wurtzite aluminum nitride, defect pair of a substitutional Ca impurity at the Al site and a substitutional Si impurity at the Al site, charge +1, spin 1/2, about C1 symmetry, nucleus: Al with 4 N at 1.86 to 1.94 Å, 1.94 Å from the atom with the most spin by HSE06 hybrid DFT (remark: the isotropic part lacks core polarization) → a_iso(²⁷Al) -21.6 MHz, axial part b of the aluminum-27 hyperfine interaction (A∥ = A_iso + 2b) 0.95 MHz
alpha-Al2O3 (R-3c), Na on Al's site, charge 0, spin 1, about C1 symmetry, nucleus: Al with 6 O at 1.78 to 2.03 Å, 1.96 Å from the atom with the most spin, mean of 2 alike by r2SCAN on HSE06 geometries (remark: the isotropic part lacks core polarization) → a_iso(²⁷Al) -6.76 MHz, axial part b of the aluminum-27 hyperfine interaction (A∥ = A_iso + 2b) 0.37 MHz